First-principles data

TaCoCuAl (F-43m), (110) surface, 4.2 Å film / optB86b-vdW / E<sub>vac</sub> − E<sub>CBM</sub>: 4.6 eV
IrNaS<sub>2</sub> (P-3m1), (10-10)-oriented surface, 15.7 Å film / DFT-r2SCAN / E<sub>vac</sub> − E<sub>CBM</sub>: 4.2 eV